TiMnO3 (R3c) was studied in PBEsol (remark: not the ground state), where its heat of formation equals -2.4 eV per atom. Experiment gives TiMnO3 (trigonal, R-3) a formation enthalpy of -1358 kJ/mol, or -2.815 eV/atom (298 K).
RhAgIr6 (P4/mmm) was studied in r2SCAN, where its heat of formation equals 0.2 eV per atom.
Within PBEsol, BaMoSe3 (P6_3/mmc) is found to have a heat of formation of -1.0 eV per atom.
Within PBEsol, TaMnSe5 (P2_1/m) (remark: not the ground state; doubtful: it includes the strain energy of another functional's geometry) is found to have a heat of formation of -0.6 eV per atom.
Within PBEsol, MgCdZn2S4 (I-4m2) is found to have a heat of formation of -0.8 eV per atom.
Within r2SCAN, TlIBr6 (P-1) is found to have a heat of formation of -0.5 eV per atom.
Within BEEF-vdW, As8Te3 (R-3m) (remark: doubtful: it includes the strain energy of another functional's geometry) is found to have a heat of formation of 0.1 eV per atom.
Within r2SCAN, Sc5Co4Sn (P4/mmm) (remark: doubtful: it relaxed to a cell whose proportions differ from the given one's by over 8%) is found to have a heat of formation of -0.4 eV per atom.
MnRh2Pt6 (C2/m) was studied in SevenNet-0 (machine-learned potential) (remark: not the ground state), where its heat of formation equals -0.1 eV per atom.
ScAu6Bi (P4/mmm) was studied in SevenNet-l3i5 (machine-learned potential) (remark: doubtful: it relaxed to a cell whose proportions differ from the given one's by over 8%), where its heat of formation equals -0.3 eV per atom.
Sn6GeSi5 (P3m1) was studied in HSE06 (remark: doubtful: it includes the strain energy of another functional's geometry), where its heat of formation equals 0.2 eV per atom.
Within SevenNet-l3i5 (machine-learned potential), Mn6NiAs2 (P-62m) is found to have a heat of formation of 0.0 eV per atom.